Computed values

## CeTe₂I₂ in C2/m, no. 12
r²SCAN+rVV10 results
mass density: 5.36 g/cm3
decomposition energy (negative if stable): 101 meV per atom
E_coh per atom: 3.55 eV/atom

## BaNd₂ZnS₅ in I4/mcm, no. 140
r2SCAN results
mass density: 5.10 g/cm3
decomposition energy (negative if stable): 14 meV per atom

## IrSb2 in P21/c
r2SCAN results
mass density: 10.78 g/cm3
decomposition energy (negative if stable): -76 meV per atom
E_coh per atom: 4.51 eV/atom
experiment: density 10.98 g/cm³ (300 K)

## LaNiIn₄ in Cmcm, no. 63
r2SCAN results
mass density: 7.91 g/cm3
decomposition energy (negative if stable): -21 meV per atom
E_coh per atom: 3.52 eV/atom
electronic DOS g(EF): 0.37 per eV per atom

## AgV₂O₆ in P1̄, no. 2
r2SCAN results
mass density: 4.87 g/cm3
decomposition energy (negative if stable): 17 meV per atom
E_coh per atom: 5.24 eV/atom

## CaCuSi2 in Cmcm
r2SCAN results
mass density: 3.81 g/cm3
decomposition energy (negative if stable): 39 meV per atom
E_coh per atom: 4.26 eV/atom
electronic DOS g(EF): 0.26 per eV per atom

## Fe₁₀GaB₃ in Fm3̄m, no. 225
r2SCAN results
mass density: 7.31 g/cm3
decomposition energy (negative if stable): 103 meV per atom
E_coh per atom: 4.95 eV/atom
electronic DOS g(EF): 0.41 per eV per atom

## YMoO₃ in Pnma, no. 62
r2SCAN results
mass density: 6.37 g/cm3
decomposition energy (negative if stable): 148 meV per atom
E_coh per atom: 6.46 eV/atom

## Ag₂CdSnSeS₃ in Pc, no. 7
r²SCAN+rVV10 results
mass density: 5.17 g/cm3
decomposition energy (negative if stable): 20 meV per atom
E_coh per atom: 3.31 eV/atom

## NdBiO₂Cl₂ in P4mm, no. 99
r²SCANh results
mass density: 6.80 g/cm3
decomposition energy (negative if stable): 1 meV per atom

## Zr₈C₃O₂ in C2/m, no. 12
r2SCAN results
mass density: 6.61 g/cm3
decomposition energy (negative if stable): 75 meV per atom
E_coh per atom: 7.04 eV/atom
electronic DOS g(EF): 0.50 per eV per atom

## K3SiF7 in P4/mbm
r²SCAN+rVV10 results
mass density: 2.96 g/cm3
decomposition energy (negative if stable): 0 meV per atom
E_coh per atom: 4.63 eV/atom

## TaMo₃ in Fm3̄m, no. 225
r2SCAN results
mass density: 12.07 g/cm3
decomposition energy (negative if stable): 19 meV per atom
E_coh per atom: 6.33 eV/atom
electronic DOS g(EF): 0.50 per eV per atom

## Nb₃Mo₅ in Im3̄m, no. 229
r2SCAN results
mass density: 9.61 g/cm3
decomposition energy (negative if stable): 10 meV per atom
E_coh per atom: 6.04 eV/atom
electronic DOS g(EF): 0.48 per eV per atom

## tetragonal zirconium oxysulfide
r²SCAN+rVV10 results
mass density: 5.64 g/cm3
decomposition energy (negative if stable): 8 meV per atom
E_coh per atom: 6.81 eV/atom
experiment: ZrOS (phase not stated): density 4.87 g/cm³

## Ge2Te3 in P-31m
rev-vdW-DF2 results
mass density: 5.94 g/cm3
decomposition energy (negative if stable): 52 meV per atom
electronic DOS g(EF): 0.44 per eV per atom

## La2SeCl2 in R-3m
r²SCAN+D4 results
mass density: 4.80 g/cm3
decomposition energy (negative if stable): 25 meV per atom
electronic DOS g(EF): 0.45 per eV per atom

## Sc2AsSe in I41/amd
r2SCAN results
mass density: 4.95 g/cm3
decomposition energy (negative if stable): 8 meV per atom
E_coh per atom: 5.12 eV/atom
electronic DOS g(EF): 0.41 per eV per atom

## Zn₃InGaO₆ in R3m, no. 160
r2SCAN results
mass density: 6.11 g/cm3
decomposition energy (negative if stable): 15 meV per atom
E_coh per atom: 4.19 eV/atom

## Th₃C₂Cl in P6₃/mmc, no. 194
r2SCAN results
mass density: 9.79 g/cm3
decomposition energy (negative if stable): 3 meV per atom
E_coh per atom: 6.62 eV/atom
electronic DOS g(EF): 0.59 per eV per atom

## Mg2SiO4 in Fd-3m
r2SCAN results
mass density: 3.57 g/cm3
decomposition energy (negative if stable): 55 meV per atom
E_coh per atom: 5.80 eV/atom
experiment: density 3.563 g/cm³ (ringwoodite, anhydrous)

## Pd₂AgBi in Fm3̄m, no. 225
r2SCAN results
mass density: 12.10 g/cm3
E_coh per atom: 3.53 eV/atom
electronic DOS g(EF): 0.34 per eV per atom

## V₆CrSi in Pm3̄, no. 200
r2SCAN results
mass density: 6.20 g/cm3
decomposition energy (negative if stable): 24 meV per atom
E_coh per atom: 4.76 eV/atom
electronic DOS g(EF): 0.53 per eV per atom

## PtTeO₄ in C2/c, no. 15
r2SCAN results
mass density: 6.18 g/cm3
decomposition energy (negative if stable): 243 meV per atom
E_coh per atom: 3.82 eV/atom

## α-Na₂PtO₃
r2SCAN results
mass density: 7.16 g/cm3
decomposition energy (negative if stable): 6 meV per atom
E_coh per atom: 4.06 eV/atom

## SmScSe₃ in Pnma, no. 62
HSE06 results
mass density: 5.80 g/cm3
decomposition energy (negative if stable): 6 meV per atom

## La2Ni2Te in P-6m2
r²SCAN+rVV10 results
mass density: 6.97 g/cm3
decomposition energy (negative if stable): 55 meV per atom
E_coh per atom: 5.00 eV/atom
electronic DOS g(EF): 0.96 per eV per atom

## bismuth germanate in I4̄3d, no. 220
r2SCAN results
mass density: 7.06 g/cm3
decomposition energy (negative if stable): -25 meV per atom
E_coh per atom: 4.49 eV/atom
experiment: density 7.1 g/cm³ (single crystal)

## Ti2V2O7 in P-1
r2SCAN results
mass density: 4.51 g/cm3
decomposition energy (negative if stable): 12 meV per atom
E_coh per atom: 6.52 eV/atom

## Pd₈Se in I4/mmm, no. 139
r2SCAN results
mass density: 11.32 g/cm3
decomposition energy (negative if stable): 75 meV per atom
E_coh per atom: 3.95 eV/atom
electronic DOS g(EF): 1.32 per eV per atom

## SrAu₂Ga₂ in P4/nmm, no. 129
r2SCAN results
mass density: 9.66 g/cm3
decomposition energy (negative if stable): -20 meV per atom
E_coh per atom: 3.49 eV/atom
electronic DOS g(EF): 0.41 per eV per atom

## Li₂Dy₃Ga₉ in Immm, no. 71
r2SCAN results
mass density: 7.36 g/cm3
decomposition energy (negative if stable): 52 meV per atom
electronic DOS g(EF): 0.38 per eV per atom